DFT results

amorphous Fe55Co30B15 (at.%) by DFT (r2SCAN) (remark: a learned potential made the glass) => density 7.785 g/cm³, mean coordination 12.4, mean bond length 2.480 Å, formation energy 0.0233 eV/atom
amorphous Si0.7Ca0.3O0.7N0.67 by r2SCAN+rVV10 (remark: a learned potential made the glass) => density 2.845 g/cm³, Young's modulus 122 GPa, mean coordination of the cations 4.63, mean bond length 1.998 Å, formation energy -2.15 eV/atom